Calculated properties

* TaNb3Mo4 (space group Pmmm), -0.8% uniaxial strain along [010]: PET-OMat-S (machine-learned potential) energy relative to the unstrained structure 0.469 meV atom⁻¹, uniaxial stress σ (positive in tension) -1.075 GPa
* Sn<sub>2</sub>Si<sub>3</sub>Ge<sub>3</sub> (space group #6), -1% axial strain in the [001] direction: SevenNet-0 (machine-learned potential) energy relative to the unstrained structure 0.424 meV atom⁻¹, uniaxial stress σ (positive in tension) -0.531 GPa
* SrSc<sub>2</sub>O<sub>4</sub> (space group #40), biaxially strained by +1% in the (010) plane: rigid-ion Morse (force field) energy relative to the unstrained structure 0.936 meV atom⁻¹, average in-plane stress (tensile positive) 0.812 GPa
* CaGe4O9 (space group C2), -0.5% biaxial strain in the (010) plane: DFT (LDA) energy relative to the unstrained structure 0.428 meV atom⁻¹, average in-plane stress (tensile positive) -1.174 GPa